optB88-vdW on rev-vdW-DF2 geometries run on pristine (100) face of TiN, ordered monolayer of the phosphonic acid C12H27O3P (R-PO(OH)2 → RPO3H* + ½ H2, R = dodecyl) (remark: not checked against measurements; a small difference, which magnifies errors) finished: incremental reaction energy per added molecule (3.20 → 3.74 nm⁻², negative if exothermic) = -4.7 eV, incremental reaction energy per added molecule (3.74 → 4.48 nm⁻², negative if exothermic) = -5.2 eV
rev-vdW-DF2//r2SCAN+rVV10 run on amorphous SiO2 with 4.1 OH per nm², inhibitor layer of 1-hexene (bound by BuCHCH2 + H* → C6H13*), 1.45 nm² cell (remark: r2SCAN+rVV10 missed its lab check on layers' densities and losses; one patch of a glass that a learned potential made; the slab has a lower form; this layer may not form) finished: stepwise reaction energy per added molecule for a coverage increase from 0 to 0.7 molecules/nm² = -1.20 eV, stepwise reaction energy per added molecule for a coverage increase from 0.7 to 1.4 molecules/nm² = -1.01 eV, stepwise reaction energy per added molecule for a coverage increase from 1.4 to 2.1 molecules/nm² = -1.03 eV, stepwise reaction energy per added molecule for a coverage increase from 2.1 to 2.8 molecules/nm² = -0.90 eV, stepwise reaction energy per added molecule for a coverage increase from 2.8 to 3.4 molecules/nm² = -0.71 eV, stepwise reaction energy per added molecule for a coverage increase from 3.4 to 4.1 molecules/nm² = 0.00 eV
optB88-vdW on rev-vdW-DF2 geometries run on pristine Mo(110), ordered monolayer of the alkyne C14H26 (R-C≡CH → RCC* + ½ H2, R = dodecyl) (remark: not checked against measurements; a small difference, which magnifies errors) finished: incremental reaction energy per added molecule (3.58 → 4.09 nm⁻², negative if exothermic) = -4.0 eV, incremental reaction energy per added molecule (4.09 → 4.77 nm⁻², negative if exothermic) = -4.5 eV
optB88-vdW on rev-vdW-DF2 geometries run on hydroxylated (0001) surface of α-Al2O3 with a bridging OH coverage of 15.3 per nm², ordered monolayer of the aminosilane C15H35NSi (O-H* + R-SiMe2(NMe2) → O-SiMe2R* + HNMe2, R = undecyl) (remark: not checked against measurements; a small difference, which magnifies errors) finished: incremental reaction energy per added molecule (2.04 → 2.56 nm⁻², negative if exothermic) = -2.0 eV, incremental reaction energy per added molecule (2.56 → 3.41 nm⁻², negative if exothermic) = 1.9 eV
RPBE//r2SCAN+rVV10 run on bare W(110) surface, inhibitor layer of hexafluoroacetylacetone (enol) (bound by Hhfac → C5HO2F6* + ½ H2), 1.48 nm² cell (remark: r2SCAN+rVV10 missed its lab check on layers' densities and losses) finished: stepwise reaction energy per added molecule for a coverage increase from 0 to 0.7 molecules/nm² = -1.55 eV, stepwise reaction energy per added molecule for a coverage increase from 0.7 to 1.3 molecules/nm² = -1.60 eV, stepwise reaction energy per added molecule for a coverage increase from 1.3 to 2 molecules/nm² = -1.12 eV, stepwise reaction energy per added molecule for a coverage increase from 2 to 2.7 molecules/nm² = 1.36 eV
r2SCAN+rVV10 run on bare Ru(0001), inhibitor layer of ethanethiol (bound by EtSH → C2H5S* + ½ H2), 1.57 nm² cell (remark: this method missed its lab check on layers' densities and losses) finished: stepwise reaction energy per added molecule for a coverage increase from 4.4 to 5.1 molecules/nm² = -1.74 eV, stepwise reaction energy per added molecule for a coverage increase from 5.1 to 5.7 molecules/nm² = -1.35 eV, stepwise reaction energy per added molecule for a coverage increase from 5.7 to 6.3 molecules/nm² = -1.10 eV, stepwise reaction energy per added molecule for a coverage increase from 6.3 to 7 molecules/nm² = -0.41 eV
r2SCAN+rVV10 on rev-vdW-DF2 geometries run on pristine Cu(111), ordered monolayer of the phosphonic acid C4H11O3P (R-PO(OH)2 → RPO3* + H2, R = butyl) (remark: not checked against measurements; a small difference, which magnifies errors; at one density or more, includes a rearrangement of the surface; at one density or more, without spin, though the layer may be magnetic) finished: incremental reaction energy per added molecule (4.55 → 5.21 nm⁻², negative if exothermic) = 2.1 eV
optB88-vdW on rev-vdW-DF2 geometries run on pristine (111) face of Cu2O, ordered monolayer of the phosphonic acid C6H6F9O3P (R-PO(OH)2 → RPO3H* + H*, R = 1H,1H,2H,2H-perfluorohexyl, H* on a surface anion) (remark: not checked against measurements; a non-stoichiometric surface may be more stable; a small difference, which magnifies errors; at one density or more, includes a rearrangement of the surface; at one density or more, a proton has passed between the heads, so the equation gives their average form) finished: incremental reaction energy per added molecule (2.15 → 3.23 nm⁻², negative if exothermic) = -3.0 eV
rev-vdW-DF2 run on clean (-111) surface of monoclinic HfO2, ordered monolayer of the amine C4H11N (R-NH2 → RNH2*, R = butyl) (remark: not checked against measurements; a small difference, which magnifies errors) finished: incremental reaction energy per added molecule (2.29 → 4.58 nm⁻², negative if exothermic) = -1.0 eV
rev-vdW-DF2 run on TiO2 (anatase, (101) surface, no adsorbates), ordered monolayer of the phosphonic acid C11H25O4P (R-PO(OH)2 → RPO3H* + H*, R = 11-hydroxyundecyl, H* on a surface anion) (remark: not checked against measurements; a small difference, which magnifies errors) finished: incremental reaction energy per added molecule (2.58 → 3.45 nm⁻², negative if exothermic) = -2.9 eV
r2SCAN+rVV10 on rev-vdW-DF2 geometries run on pristine Co(0001), ordered monolayer of the phosphonic acid C4H11O3P (R-PO(OH)2 → RPO3* + H2, R = butyl) (remark: not checked against measurements; a small difference, which magnifies errors) finished: incremental reaction energy per added molecule (3.17 → 3.81 nm⁻², negative if exothermic) = 1.7 eV, incremental reaction energy per added molecule (3.81 → 4.76 nm⁻², negative if exothermic) = -5.9 eV
rev-vdW-DF2//r2SCAN+rVV10 run on β-Si3N4(0001) with surface group densities of 6.0 nm⁻² (OH) and 6.0 nm⁻² (NH), inhibitor layer of (dimethylamino)trimethylsilane (bound by SiMe3(NMe2) + H* → SiC3H9* + C2H7N), 1.50 nm² cell (remark: r2SCAN+rVV10 missed its lab check on layers' densities and losses; the slab has a lower form) finished: stepwise reaction energy per added molecule for a coverage increase from 0 to 0.7 molecules/nm² = -0.94 eV, stepwise reaction energy per added molecule for a coverage increase from 0.7 to 1.3 molecules/nm² = -0.97 eV, stepwise reaction energy per added molecule for a coverage increase from 1.3 to 2 molecules/nm² = -0.99 eV, stepwise reaction energy per added molecule for a coverage increase from 2 to 2.7 molecules/nm² = 0.10 eV
rev-vdW-DF2 run on pristine Rh(111), ordered monolayer of the thiol C8H18S (R-SH → RS* + ½ H2, R = octyl) (remark: not checked against measurements; a small difference, which magnifies errors) finished: incremental reaction energy per added molecule (4.02 → 4.60 nm⁻², negative if exothermic) = -2.1 eV, incremental reaction energy per added molecule (4.60 → 5.36 nm⁻², negative if exothermic) = -1.6 eV
r2SCAN+rVV10 on rev-vdW-DF2 geometries run on pristine Ag(111), ordered monolayer of the thiol C8H18S (R-SH → RS* + ½ H2, R = octyl) (remark: not checked against measurements; without the metal adatoms that real thiolates bind; a small difference, which magnifies errors) finished: incremental reaction energy per added molecule (3.97 → 4.63 nm⁻², negative if exothermic) = -1.4 eV, incremental reaction energy per added molecule (4.63 → 5.56 nm⁻², negative if exothermic) = -1.2 eV
BEEF-vdW on rev-vdW-DF2 geometries run on pristine Ta(110), ordered monolayer of the phosphonic acid C4H11O3P (R-PO(OH)2 → RPO3H* + ½ H2, R = butyl) (remark: not checked against measurements; a small difference, which magnifies errors; at one density or more, a proton has passed between the heads, so the equation gives their average form) finished: incremental reaction energy per added molecule (4.35 → 5.21 nm⁻², negative if exothermic) = -0.6 eV
rev-vdW-DF2 run on pristine Ir(111), ordered monolayer of the phosphonic acid C12H27O3P (R-PO(OH)2 → RPO3H* + ½ H2, R = dodecyl) (remark: not checked against measurements; a thicker slab probably binds a little more strongly; a small difference, which magnifies errors) finished: incremental reaction energy per added molecule (3.93 → 4.49 nm⁻², negative if exothermic) = -1.6 eV, incremental reaction energy per added molecule (4.49 → 5.24 nm⁻², negative if exothermic) = -1.9 eV
r2SCAN+rVV10 run on a-Ta2O5 slab with 4.7 surface OH per nm², inhibitor layer of butanethiol (bound by BuSH + OH* → C4H9S* + H2O), 1.27 nm² cell (remark: this method missed its lab check on layers' densities and losses; one patch of a glass that a learned potential made; the full layer is unfavourable at 200 °C and 100 Pa; the slab has a lower form) finished: stepwise reaction energy per added molecule for a coverage increase from 2.4 to 3.1 molecules/nm² = 0.10 eV, stepwise reaction energy per added molecule for a coverage increase from 3.1 to 3.9 molecules/nm² = 0.41 eV
optB88-vdW//r2SCAN+rVV10 run on bare CoSi2(111), ending in a Si-Co-Si trilayer, inhibitor layer of butanethiol (bound by BuSH → C4H9S* + H*), 1.10 nm² cell (remark: r2SCAN+rVV10 missed its lab check on layers' densities and losses) finished: stepwise reaction energy per added molecule for a coverage increase from 0 to 0.9 molecules/nm² = -2.02 eV, stepwise reaction energy per added molecule for a coverage increase from 0.9 to 1.8 molecules/nm² = -2.08 eV, stepwise reaction energy per added molecule for a coverage increase from 1.8 to 2.7 molecules/nm² = -1.95 eV, stepwise reaction energy per added molecule for a coverage increase from 2.7 to 3.6 molecules/nm² = -1.47 eV, stepwise reaction energy per added molecule for a coverage increase from 3.6 to 4.6 molecules/nm² = -1.19 eV
optB88-vdW on rev-vdW-DF2 geometries run on clean (001) surface of monoclinic WO3, ordered monolayer of the thiol C12H26S (R-SH → RS* + H*, R = dodecyl, H* on a surface anion) (remark: not checked against measurements; a small difference, which magnifies errors; at one density or more, protons moved, so the layer isn't quite the equation's product) finished: incremental reaction energy per added molecule (1.84 → 3.69 nm⁻², negative if exothermic) = -2.5 eV
BEEF-vdW on rev-vdW-DF2 geometries run on 4H-SiC(0001), with one OH on each top Si atom, ordered monolayer of the aminosilane C22H49NSi (O-H* + R-SiMe2(NMe2) → O-SiMe2R* + HNMe2, R = octadecyl) (remark: not checked against measurements; on the hexagonally stacked one of this polytype's two terraces; a small difference, which magnifies errors) finished: incremental reaction energy per added molecule (2.04 → 2.44 nm⁻², negative if exothermic) = 0.7 eV, incremental reaction energy per added molecule (2.44 → 3.05 nm⁻², negative if exothermic) = -1.4 eV
rev-vdW-DF2//r2SCAN+rVV10 run on clean (001) surface of C54-TiSi2, inhibitor layer of ethanol (bound by EtOH → C2H5O* + H*), 1.57 nm² cell (remark: r2SCAN+rVV10 missed its lab check on layers' densities and losses; the slab has a lower form) finished: stepwise reaction energy per added molecule for a coverage increase from 0 to 0.6 molecules/nm² = -2.06 eV, stepwise reaction energy per added molecule for a coverage increase from 0.6 to 1.3 molecules/nm² = -2.10 eV, stepwise reaction energy per added molecule for a coverage increase from 1.3 to 1.9 molecules/nm² = -1.91 eV, stepwise reaction energy per added molecule for a coverage increase from 1.9 to 2.6 molecules/nm² = -1.88 eV, stepwise reaction energy per added molecule for a coverage increase from 2.6 to 3.2 molecules/nm² = -1.80 eV, stepwise reaction energy per added molecule for a coverage increase from 3.2 to 3.8 molecules/nm² = -1.90 eV
rev-vdW-DF2//r2SCAN+rVV10 run on a-InGaZnO4 slab with 6.9 surface OH per nm², inhibitor layer of aniline (bound by aniline + OH* → C6H6N* + H2O), 1.16 nm² cell (remark: r2SCAN+rVV10 missed its lab check on layers' densities and losses; one patch of a glass that a learned potential made; sensitive to the site; the slab has a lower form) finished: stepwise reaction energy per added molecule for a coverage increase from 0 to 0.9 molecules/nm² = -0.26 eV, stepwise reaction energy per added molecule for a coverage increase from 0.9 to 1.7 molecules/nm² = -0.03 eV, stepwise reaction energy per added molecule for a coverage increase from 1.7 to 2.6 molecules/nm² = -0.16 eV, stepwise reaction energy per added molecule for a coverage increase from 2.6 to 3.4 molecules/nm² = 0.08 eV, stepwise reaction energy per added molecule for a coverage increase from 3.4 to 4.3 molecules/nm² = 0.26 eV, stepwise reaction energy per added molecule for a coverage increase from 4.3 to 5.2 molecules/nm² = 0.76 eV